According to r²SCAN+rVV10, CF2 adsorbed on α-cristobalite SiO2(101) with 4.9 F per nm² (molecular adsorption, coverage 0.61 nm⁻²) (remark: at best metastable, as a reacted form is lower in r2SCAN+rVV10) has a substrate deformation energy E_def,sub of 0.01 eV, an adsorbate deformation energy of 0.00 eV, an interaction energy of adsorbate and substrate frozen in their adsorbed geometries of -0.26 eV, an Ec^nl contribution to E_ads of -0.11 eV, a zero-point vibrational energy difference upon adsorption of 0.02 eV and a maximum adsorbate vibrational wavenumber (harmonic approximation) of 1230 1/cm. According to scalar-relativistic CCSD(T), a pair of neutral Ar and Sb atoms in vacuum (lowest state found, head-on (180° c.m. scattering), c.m. energies) (remark: not checked against measurements) has a minimum internuclear distance at a collision energy of 1 eV of 2.674 Å, a minimum internuclear distance at a collision energy of 3 eV of 2.198 Å, a minimum internuclear distance at a collision energy of 10 eV of 1.768 Å, a minimum internuclear distance at a collision energy of 30 eV of 1.459 Å, a minimum internuclear distance at a collision energy of 100 eV of 1.132 Å and a minimum internuclear distance at a collision energy of 300 eV of 0.844 Å. According to r2SCAN, an ordered alloy with Zn substituting for 1 of 16 Si atoms in Si in Fd-3m, no. 227 (F-43m Si15Zn cell, zero net charge, [111] tensile loading, transverse and shear stresses relaxed) has a minimum Si–Si distance at maximum stress among atoms that are neighbors in the unstrained crystal of 2.35 Å, a length of the longest original Si–Si bond at the stress maximum of 2.87 Å, a d_min(Si–Zn) at peak stress (neighbor pairs of the unstrained lattice) of 2.57 Å and a length of the longest original Si–Zn bond at the stress maximum of 2.58 Å. At the HSE06 (relaxed in HSE06) level, substitutional F at the O site in low-density amorphous InGaZnO4 (ρ = 4.75 g/cm³) (remark: a learned potential made the glass; not checked against measurements) shows an intersite standard deviation of the energy change on filling the oxygen vacancy (per ½F2 consumed, vacant site charge 0, filled site charge +1, εF at the CBM) of 0.41 eV. At the HSE06 level, BaLiGe2 in Pnma, no. 62 (r2SCAN cell and atomic positions, with c > a > b) shows a G/A (ballistic) across (111) of 0.217 ×10¹⁵ S/m². According to CCSD(T)//ωB97X-D3(BJ), fragmentation of a free ICl molecule into the I⁻ anion and atomic chlorine upon electron capture (remark: not checked against measurements) has an Eth (thermochemical, 0 K) of -0.90 eV. According to r2SCAN, a Zn atom (bonded to 4 O; 3.96 Å from the defect) at an O vacancy holding two H (charge +2; as one H on metal and a hydroxyl; the missing O was bonded to 3 In and 1 Zn; nearest metals Zn at 1.9 Å, In at 2.0 Å, In at 2.3 Å, In at 2.9 Å and Zn at 3.7 Å) in amorphous mixed oxide of indium, gallium and zinc in the atomic proportions 1:1:2 (remark: not checked against measurements; a learned potential made the glass; without the cell's charged background, about 0.2 eV higher per unit of positive charge; with the core hole its sign may differ) has an initial-state zinc 1s core-electron binding energy minus its mean value in the film without defects of 0.22 eV and an initial-state chemical shift of the Zn 1s XPS binding energy from the same atom's defect-free value of 0.17 eV. At the r²SCAN+rVV10 level, a single Ru adatom on Pd(1 ML, pseudomorphic)/Cu(100) (remark: probably depends on the cell's size; the added element's arrangement is assumed) shows an adatom–Pd bond length (shortest) at the lowest-barrier diffusion transition state of 2.44 Å, an adatom z coordinate at the saddle point of the easiest hop, with the clean surface's topmost atom at z = 0 of 1.79 Å, a Bader charge at the transition state for the most favourable hop of 0.40 e and a magnitude of the adatom's Hirshfeld spin moment at the transition state of the lowest-barrier hop of 3.02 Bohr magnetons. At the r2SCAN level, Sc3Cu4Si4 in Immm (axes a < b < c) shows a unit cell dimension a of 3.940 Å, a unit cell dimension b of 6.389 Å and a lattice constant c of 13.022 Å. According to HSE06, an O vacancy with added 2 H near the interface of amorphous SiO2 on amorphous InGaZnO4 (model 2) (0.5 Å into the amorphous InGaZnO4 from interface 1) (remark: one site in one model) has a total spin moment in charge state +2 of 0.00 Bohr magnetons. According to optB88-vdW//r²SCAN+rVV10, (cyclopentadienyl)tris(dimethylamido)hafnium adsorbed on a full inhibitor layer of C6H6 (bound by C6H6 → C6H6*; 2.5 per nm²), less one molecule per cell, on clean ruthenium (0001) surface (cell footprint 1.57 nm²) (remark: not checked against measurements) has a molecular adsorption energy (negative if bound) of -1.42 eV. At the r²SCAN+rVV10 level, the reaction O-H* + MoO2Br2 → O-MoO2Br* + HBr on a-TiO2 with a surface OH coverage of 4.1 per nm² (cell footprint 1.46 nm²) (remark: one patch of a glass that a learned potential made) shows a partial charge of the reacting H atom at the transition state from Bader analysis of 0.36 e, a partial charge of the reacting Mo atom at the transition state from Bader analysis of 2.56 e and a partial charge of the reacting Br atom at the transition state from Bader analysis of -0.39 e. At the r²SCAN with HSE06 band edges level, interstitial Cl in alpha-AlF3 in R-3c (in the growth that favours it most, with chemical potentials relative to the elements of -1.2 eV for Cl) (remark: a lower state may be missing; not checked against measurements) shows an E_form at the VBM (q = +1) of 2.58 eV, an E_form at the VBM (q = 0) of 5.80 eV and a defect formation energy E^f for a mid-gap Fermi level of 5.80 eV. At the LAK ΔSCF on r²SCAN geometries level, an O atom (neighbours Zn at 1.96 Å (which has 4 O), Zn at 2.02 Å (4 O), In at 2.26 Å (5 O), In at 2.27 Å (6 O); 2.52 Å from the defect) at an O vacancy (charge +2; the missing O was bonded to 2 In and 1 Zn; nearest metals In at 2.1 Å, Zn at 2.2 Å, In at 2.3 Å, Zn at 2.9 Å and In at 2.9 Å) in amorphous indium-zinc oxide (1:1 In:Zn) (remark: not checked against measurements; a learned potential made the glass; without the cell's charged background, about 0.2 eV higher per unit of positive charge) shows an EB(O 1s) − ⟨EB(O 1s, defect-free film)⟩ of 0.36 eV. According to rev-vdW-DF2, gaseous La2(C4H14NSi2)6 in the saturated vapor over solid La2(C4H14NSi2)6 (C4H14NSi2 has SMILES C[SiH](C)[N-][SiH](C)C) (molecular crystal, space group P-1, 2 formula units per primitive cell) (remark: this method missed its lab check on differences between like compounds; melting and decomposition are ignored; this method overstates metal-organics' vapor pressures, on average over tenfold; this functional's sublimation energies depend on the pseudopotentials) has a yi at T_sat(1 Torr) of 3.1e-06. At the r²SCAN+rVV10//rev-vdW-DF2 level, PtBr3 in R-3 (remark: not checked against measurements) shows a ΔHf(298 K) from Pt(s) and Br2(g, 1 bar), harmonic approximation of -0.540 eV atom⁻¹. According to r2SCAN, the 180° domain wall on (110) in tetragonal PbTiO3 (with a and b clamped to SrTiO3) (remark: the same calculation in r2SCAN+rVV10 missed its lab check) has a wall thickness 2ξ for a tanh profile of 2.5 Å. According to PBE0-D3(BJ)//ωB97X-D3(BJ), the gas-phase dissociation NbI5 → NbI4 + I (remark: not checked against measurements) has a bond dissociation energy at 0 K of 1.43 eV. According to r2SCAN, heavily antimony-doped germanium (Fd-3m, 3.12% of sites substituted, 1.4×10²¹ cm⁻³) (periodic neutral impurities, r2SCAN lattice of the undoped host, spin-orbit coupling neglected, conduction band minimum taken at the L point) (remark: not checked against measurements) has a ΔEC on doping, lowest sublevel of the split edge of -0.129 eV, a spectral weight (split conduction band edge, lowest level) of 25 %, a shift with doping of the next-to-lowest level of the split conduction band minimum (CBM) of -0.073 eV and a spectral weight of the second-lowest CBM-derived level of 75 %. According to PBEsol, scandium solute at the Σ5 (310)[001] coincidence-site-lattice symmetric tilt boundary in bcc molybdenum (0.78 nm² per solute atom) (remark: only its sign in r2SCAN was checked against measurements) has an effect of solute on work of separation, per solute atom, Rice-Wang (positive = cohesion-enhancing, negative = embrittling), ground-state solute site on either fracture surface of -1.41 eV. At the B2GP-PLYP-D3(BJ)//ωB97X-D3(BJ) level, the gas-phase dissociative electron attachment e⁻ + Si(nBu)Cl2 → Si(nBu)Cl + Cl⁻ (remark: not checked against measurements) shows an Eth (thermochemical, 0 K) of -0.12 eV. According to RPBE//rev-vdW-DF2, SiClI3 on the Si-terminated C49-TiSi2(021) surface (a < c < b) (remark: the same calculation in rev-vdW-DF2 missed its lab check; some starts fell apart, so it may be short-lived) has an E_ads (negative if bound) of 0.29 eV and an E_f (vs. HCl(g), SiH4(g), HI(g), H2(g)) of -2.10 eV. According to LAK on r²SCAN geometries, an O atom (neighbours Zn at 1.96 Å (which has 3 O), In at 2.10 Å (6 O), Zn at 2.10 Å (5 O), In at 2.21 Å (5 O); 3.01 Å from the defect) at an O vacancy (charge +1; the missing O was bonded to 2 In and 2 Zn; nearest metals Zn at 1.7 Å, In at 2.1 Å, In at 2.2 Å, Zn at 2.9 Å and Zn at 3.4 Å) in amorphous mixed oxide of indium, gallium and zinc in the atomic proportions 5:1:3 (remark: not checked against measurements; a learned potential made the glass; the structure isn't a minimum in HSE06; it may ionize in a larger cell; this form is never the stable one in HSE06) has a ¹⁷O isotropic hyperfine coupling constant of -42.0 MHz, a smallest-magnitude principal value of the ¹⁷O hyperfine tensor of -34.5 MHz, an intermediate-magnitude ¹⁷O A-tensor principal component of -34.7 MHz and a largest-magnitude ¹⁷O A-tensor principal component of -56.8 MHz. According to PBE0-D3(BJ)//ωB97X-D3(BJ), the gas-phase dissociative ionization e⁻ + SiHMe → SiMe⁺ + H + 2 e⁻ (remark: not checked against measurements) has an Eth (thermochemical, 0 K) of 10.15 eV.